Calculated properties

amorphous SiO2 surface with an OH density of 4.1 nm⁻², reaction C10H23Si* + H2 → C10H24Si + H* at a full inhibitor layer of (dimethylamino)dimethyl(octyl)silane (bound by SiMe2(nOct)(NMe2) + H* → SiC10H23* + C2H7N; 2.8 per nm²), in-plane cell area 1.45 nm², pressure of the gas 10 Pa by transition-state theory on r2SCAN+rVV10 (remark: this method missed its lab check on layers' densities and losses; crowded by its periodic images; one patch of a glass that a learned potential made; the reference surface relaxed to a lower form; the slab has a lower form) -> log₁₀ of the net reaction rate per surface site (s⁻¹) at 150 °C, side reactions ignored -26.6, log₁₀ of the net reaction rate per surface site (s⁻¹) at 250 °C, side reactions ignored -21.1, log₁₀ of the net reaction rate per surface site (s⁻¹) at 350 °C, side reactions ignored -17.3, log₁₀ of the net reaction rate per surface site (s⁻¹) at 450 °C, side reactions ignored -14.6
a-Al2O3 (F coverage: 7.2 nm⁻²), reaction Hf(NEtMe)4 → Hf(NEtMe)3* + NEtMe* (Hf(NEtMe)4 = tetrakis(ethylmethylamido)hafnium), in-plane cell area 2.22 nm², pressure of the gas 10 Pa by transition-state theory on r2SCAN+rVV10 (remark: this method missed its lab check on sticking probabilities; one patch of a glass that a learned potential made; the slab has a lower form) -> log k_b (base 10, backward reaction, s⁻¹) at 250 °C -6.9, log10 of the reaction probability per impingement at T = 250 °C 0.0
clean tungsten (110) surface, reaction C11H26NSi* + H2O → C11H27NOSi + H* at a full inhibitor layer of (dimethylamino)dimethyl(octyl)silane (bound by SiMe2(nOct)(NMe2) → SiC11H26N* + CH3*; 1.3 per nm²), 1.48 nm² supercell by RPBE//r2SCAN+rVV10 (remark: r2SCAN+rVV10 missed its lab check on layers' densities and losses; crowded by its periodic images; the adsorbed and transition states count from slightly different forms of the surface; the reference surface relaxed to a lower form) -> activation barrier from the adsorbed state 1.47 eV
pristine (100) surface of TiN, reaction Ru(tmm)(CO)3 → Ru(tmm)(CO)2* + CO* (Ru(tmm)(CO)3 = tricarbonyl(trimethylenemethane)ruthenium) at a full inhibitor layer of 1,2-ethanedithiol (bound by ethanedithiol → C2H5S2* + ½ H2; 3.4 per nm²), less one molecule per cell,, 1.78 nm² supercell by optB88-vdW//r2SCAN+rVV10 (remark: not checked against measurements; other bonds change too; the reference layer relaxed to a lower form) -> ΔE_r for forming the adsorbed products from the non-interacting reactants 0.14 eV
clean C54-TiSi2(001), reaction C2H5O* → C2H4O + H* at a full inhibitor layer of ethanol (bound by EtOH → C2H5O* + H*; 5.1 per nm²), 1.57 nm² supercell by transition-state theory on rev-vdW-DF2//r2SCAN+rVV10 (remark: r2SCAN+rVV10 missed its lab check on layers' densities and losses; a lower path may exist; the loss may only thin the layer; the slab has a lower form; with estimated vibrations) -> log₁₀ of the net reaction rate per surface site (s⁻¹) at 150 °C, side reactions ignored -6.7, log₁₀ of the net reaction rate per surface site (s⁻¹) at 250 °C, side reactions ignored -2.5, log₁₀ of the net reaction rate per surface site (s⁻¹) at 350 °C, side reactions ignored 0.0, log₁₀ of the net reaction rate per surface site (s⁻¹) at 450 °C, side reactions ignored 1.7
aminated (001) surface of monoclinic HfO2 with bridging NH2 and OH densities of 3.8 and 3.8 nm⁻², respectively, reaction [C6H5N]H* + HfCl4 → [C6H5N]HfCl3* + HCl at a full inhibitor layer of aniline (bound by aniline + NH2* → C6H6N* + NH3; 3.8 per nm²), less one molecule per cell,, 1.06 nm² supercell by r2SCAN+rVV10 (remark: not checked against measurements; from a constrained structure, not a true saddle; the slab has a lower form; the true top may be higher) -> apparent activation energy relative to the separated reactants -0.58 eV, activation barrier from the adsorbed state 1.39 eV
clean ruthenium (10-10) surface, reaction [C6H5N]H* + Ru(EtCp)2 → [C6H5N]Ru(EtCp)* + EtCpH (Ru(EtCp)2 = bis(ethylcyclopentadienyl)ruthenium) at a full inhibitor layer of aniline (bound by aniline → C6H6N* + ½ H2; 3.3 per nm²), 0.92 nm² supercell by r2SCAN+rVV10 (remark: not checked against measurements; a spectator ligand has slipped on or left its metal; an unconfirmed saddle; r2SCAN+rVV10's magnetism here may be an artefact) -> apparent activation energy relative to the separated reactants 2.42 eV
a-Si3N4 with 4.3 NH2/nm² and 4.3 NH/nm², reaction Mo(CO)6 → MoC6O6(NH2)* (in which the surface's Si-N bond parts, with what it took from the surface in brackets) at a full inhibitor layer of octylphosphonic acid (bound by OctPO3H2 + NH2* → PC8H18O3* + NH3; 4.3 per nm²), less one molecule per cell,, in-plane cell area 1.16 nm², pressure of the gas 10 Pa by transition-state theory on r2SCAN+rVV10 (remark: not checked against measurements; from a constrained structure, not a true saddle; its edge-sharing tetrahedra may be unusually reactive; one patch of a glass that a learned potential made; the final products' energy is unknown; the reference layer relaxed to a lower form; the slab has a lower form; with estimated vibrations) -> log₁₀ of the net reaction rate per surface site (s⁻¹) at 150 °C, side reactions ignored -47.2, log₁₀ of the net reaction rate per surface site (s⁻¹) at 250 °C, side reactions ignored -38.2, log₁₀ of the net reaction rate per surface site (s⁻¹) at 350 °C, side reactions ignored -32.1
wurtzite CoO(0001) with 5.7 bridging OH per nm² (a model of cobalt's native oxide), reaction O-H* + Mo(NtBu)2(NMe2)2 → O-Mo(NtBu)(NHtBu)(NMe2)2* (Mo(NtBu)2(NMe2)2 = bis(tert-butylimido)bis(dimethylamido)molybdenum), 1.40 nm² cell by r2SCAN+rVV10 -> Bader partial charge on the reacting H atom in the transition-state structure 0.54 e, Bader partial charge on the reacting Mo atom in the transition-state structure 2.40 e, Bader partial charge on the reacting N atom in the transition-state structure -1.18 e
pristine (110) surface of NiAl, reaction Hf(NEtMe)4 → C12H31HfN4* + H* (by C-H scission; Hf(NEtMe)4 = tetrakis(ethylmethylamido)hafnium), 0.92 nm² supercell by rev-vdW-DF2//r2SCAN+rVV10 (remark: r2SCAN+rVV10 missed its lab check on barriers; crowded by its periodic images) -> activation barrier from the adsorbed state 0.85 eV, apparent activation energy relative to the separated reactants -1.12 eV
O-Mo(PhEt)(PhEt·H)*-modified a-TiO2 (4.1 OH per square nanometre), the chemisorbed product of O-H* + Mo(PhEt)2 → O-Mo(PhEt)(PhEt·H)*, reaction Mo(PhEt)(PhEt·H)* + H2 → MoH(PhEt)* + PhEt·H2, 1.46 nm² supercell by optB88-vdW//r2SCAN+rVV10 (remark: not checked against measurements; one patch of a glass that a learned potential made; other bonds change too; the precursor's own reaction is doubtful) -> ΔE_r for forming the adsorbed products from the non-interacting reactants 0.59 eV, ΔE_rxn (separated reactants → separated products) 1.45 eV, by-product desorption energy 0.86 eV
clean molybdenum (110) surface, tris(tert-butoxy)(hydroxy)silane adsorbed on a full inhibitor layer of aniline (bound by aniline → C6H6N* + ½ H2; 2.6 per nm²), in-plane cell area 1.54 nm², pressure of the gas 10 Pa by transition-state theory on rev-vdW-DF2//r2SCAN+rVV10 (remark: not checked against measurements; with estimated vibrations) -> log10 of the equilibrium fractional coverage of the molecular (non-dissociated) precursor state at 250 °C, ignoring its reactions -8.5
2×1-reconstructed Ge(100) with both atoms of each dimer terminated by one H apiece, tricarbonyl(trimethylenemethane)ruthenium adsorbed, 1.28 nm² supercell by ωB97M-V//r2SCAN+rVV10 (remark: not checked against measurements) -> molecular adsorption energy, E(surface + molecule) − E(surface) − E(molecule) -0.52 eV
Si0.5Ge0.5(100), with OH on each dimer's Si and H on its Ge, on alternate sides of the row, tetrakis(dimethylamido)hafnium adsorbed, 1.22 nm² cell by r2SCAN+rVV10 (remark: not checked against measurements; one random arrangement of the alloy) -> molecular adsorption energy, E(surface + molecule) − E(surface) − E(molecule) -1.14 eV
clean copper (111) surface, bis(N,N'-diisopropylacetamidinato)cobalt adsorbed, in-plane cell area 1.48 nm², pressure of the gas 10 Pa by transition-state theory on rev-vdW-DF2//r2SCAN+rVV10 (remark: this method missed its lab check on desorption; a lower, reacted state exists; the adsorbed molecule has a nearly broken bond) -> log10 of the equilibrium fractional coverage of the molecular (non-dissociated) precursor state at 250 °C, ignoring its reactions -4.1
amorphous MoO3 with 4.1 OH per nm² (a model of molybdenum's native oxide), carrying the product of Ru(cymene)(chd) → Ru(cymene)* + chd, H2 adsorbed, 1.46 nm² supercell by optB88-vdW//r2SCAN+rVV10 (remark: not checked against measurements; includes a rearrangement of the surface; one patch of a glass that a learned potential made; the precursor's own reaction is doubtful) -> molecular adsorption energy, E(surface + molecule) − E(surface) − E(molecule) -0.20 eV